FeMoCl6 [P-31c]; r²SCAN+U+rVV10; energy above hull: 0.0 meV/atom; density: 3.18 g/cm³
cubic HfCrFeAl intermetallic [F$\bar{4}$3m]; DFT-r2SCAN; other spins edge below the valence band top: 0.51 eV; other spins edge above the conduction band bottom: 0.06 eV
monoclinic Sr$_2$PtP$_2$ (strontium platinum phosphide) [C2/m]; DFT-r2SCAN; interband ε2 (3 eV): 7.5; interband ε2 (5 eV): 5.9
tetragonal TiPd$_{12}$Al$_3$ intermetallic [P4/mmm]; DFT-r2SCAN; permittivity at 633 nm (ε1): -4.0; permittivity at 633 nm (ε2): 36
ScHf2 [C2/c]; DFT-r2SCAN; mean Bader basin volume (Sc): 13.3 Å³; mean Bader basin volume (Hf): 27.6 Å³
orthorhombic Sr$_2$PtCuGa$_4$ intermetallic [Amm2]; DFT-r2SCAN; volume: 21 Å³ per atom
tetragonal Ni$_4$Pt$_4$Cu intermetallic [I4/mmm]; DFT-r2SCAN; mean Bader basin volume (Ni): 10.5 Å³; mean Bader basin volume (Pt): 16.4 Å³; mean Bader basin volume (Cu): 10.2 Å³
orthorhombic Ca$_3$Pd$_2$Sn$_7$ intermetallic [Cmmm]; DFT-r2SCAN; electrons per atom (filled shells, Pd 4d): 9.4; band centre from the Fermi level (filled shells, Pd 4d): -3.63 eV; electrons per atom (filled shells, Sn 5s): 1.6; band centre from the Fermi level (filled shells, Sn 5s): -7.28 eV; electrons per atom (filled shells, Sn 5p): 2.9; band centre from the Fermi level (filled shells, Sn 5p): -2.84 eV
tetragonal NaLaCd$_2$O$_4$ (sodium lanthanum cadmium oxide) [I4/mmm]; r²SCAN+SOC; valence spin splitting: 0.00 meV; valence spin splitting coefficient α: 0.00 eV Å; conduction spin splitting: 0.00 meV; conduction spin splitting coefficient α: 0.00 eV Å
monoclinic CaAgScTe3 [C2/m, monoclinic]; r²SCAN+rVV10; field gradient Vzz (Sc): 1.04 ×10²¹ V/m²; field gradient's asymmetry (Sc): 0.33; quadrupole coupling size (Sc): 5.51 MHz; highest NQR line (Sc): 1.17 MHz
triclinic NiPt$_2$Sn$_8$ intermetallic [P$\bar{1}$]; DFT-r2SCAN; electrons per atom (filled shells, Ni 3d): 8.9; band centre from the Fermi level (filled shells, Ni 3d): -2.33 eV; electrons per atom (filled shells, Pt 5d): 9.0; band centre from the Fermi level (filled shells, Pt 5d): -3.78 eV; electrons per atom (filled shells, Sn 5s): 1.6; band centre from the Fermi level (filled shells, Sn 5s): -7.04 eV
trigonal CaMnTeO$_6$ [P$\bar{3}$1c]; DFT-HSE06; sizes of the largest moments within atomic spheres (Mn): 2.63 μB
Zr2Ta4Al3C3 [C2/c]; DFT-r2SCAN; computed band gap: 0.0 eV
triclinic KAgS$_2$O$_7$ [P$\bar{1}$]; DFT-r2SCAN; electron effective mass: 0.65 electron masses
orthorhombic CsUZrTe$_5$ (cesium uranium zirconium telluride) [Pmma]; r²SCAN+rVV10; bulk modulus: 25 GPa
orthorhombic Ni$_5$Ga intermetallic [Cmmm]; DFT-r2SCAN; log moment slope with log volume: 1.68; hydrostatic bulk modulus: 205 GPa
orthorhombic TlCuTeSe$_3$ [Cmcm]; r²SCAN+rVV10; electrons per atom (filled shells, Tl 6s): 1.9; band centre from the Fermi level (filled shells, Tl 6s): -4.95 eV; electrons per atom (filled shells, Tl 6p): 1.1; electrons per atom (filled shells, Cu 3d): 9.7; band centre from the Fermi level (filled shells, Cu 3d): -2.07 eV; electrons per atom (filled shells, Te 5s): 1.9
orthorhombic Ca2AuN [Cmcm, orthorhombic]; DFT-HSE06; computed band gap: 0.0 eV
orthorhombic Y$_3$CoSi$_2$ (yttrium cobalt silicide) [Pnma]; DFT-r2SCAN (remark: metallic, and in good metals electrons carry most of the heat); bulk over shear modulus: 1.65; longitudinal sound speed: 5.40 km/s; transverse sound speed: 3.13 km/s; mean sound speed: 3.47 km/s; Debye temperature: 369 K; minimum lattice thermal conductivity: 0.83 W/(m K)
triclinic CrSbO$_2$F$_6$ [P$\bar{1}$]; r²SCAN+U+rVV10; elastic constant (C44): 18.4 GPa; elastic constant (C55): 14.1 GPa; elastic constant (C66): 19.5 GPa; elastic constant (C14): 5.4 GPa; elastic constant (C15): -0.8 GPa; elastic constant (C16): -2.6 GPa
trigonal Sr$_2$IrIn$_6$ intermetallic [P$\bar{3}$m1]; DFT-r2SCAN; interband ε2 (0.5 eV): 100; interband ε2 (0.75 eV): 64; interband ε2 (1 eV): 54; interband ε2 (1.25 eV): 42; interband ε2 (1.5 eV): 28; interband ε2 (2 eV): 17
Pd2ZnIn2 [P-3m1]; DFT-r2SCAN; permittivity at 633 nm (ε1): -0.50; permittivity at 633 nm (ε2): 11
BaAu4Bi2 [I4/mmm]; r²SCAN+rVV10; field gradient Vzz (Bi): 9.97 ×10²¹ V/m²; field gradient's asymmetry (Bi): 0.00; quadrupole coupling size (Bi): 102 MHz; highest NQR line (Bi): 17.0 MHz
monoclinic KTlCO$_3$ [C2/c]; DFT-r2SCAN; volume: 16 Å³ per atom
rhombohedral ordered Rb$_{0.5}$Na$_{0.5}$CdBr$_3$ [R3]; DFT-HSE06; computed least direct gap: 2.87 eV; computed band gap with spin-orbit coupling: 2.76 eV
trigonal Cs$_2$KBr$_3$ (cesium potassium bromide) [P$\bar{3}$m1]; r²SCAN+rVV10; volume: 43 Å³ per atom
rhombohedral LiVF$_3$ (lithium vanadium fluoride) [R3c]; r²SCAN+U; mean spins with what they induce (V): 3 μB
orthorhombic CaNi$_2$In$_3$ intermetallic [Cmcm]; DFT-r2SCAN; field gradient Vzz (Ca): -2.99 ×10²¹ V/m²; field gradient's asymmetry (Ca): 0.18; quadrupole coupling size (Ca): 2.95 MHz; highest NQR line (Ca): 0.630 MHz; field gradient Vzz (Ni): 1.03 ×10²¹ V/m²; field gradient's asymmetry (Ni): 0.01
CoNiAs2 [P-3m1]; DFT-r2SCAN; resistivity times mean free path along worst axis: 11.3 ×10⁻¹⁶ Ω m²
tetragonal ordered W$_{0.5}$Mo$_{0.5}$Cr [P4/mmm]; DFT-r2SCAN; log moment slope with log volume: 15.5; hydrostatic bulk modulus: 263 GPa
tetragonal La$_4$Co$_3$Al$_{16}$ intermetallic [P4/mmm]; DFT-r2SCAN; bulk modulus: 86 GPa
beta′-lithium zirconium phosphate; r²SCAN shifted to the HSE06 gap; onset of direct absorption at 1 per μm: 6.38 eV; computed onset above band gap: 0.08 eV; onset of direct absorption at 10 per μm: 6.59 eV; direct absorption at 589 nm: 0.00 per μm; efficiency of an ideal solar cell 0.5 μm thick by direct absorption: 0.0 %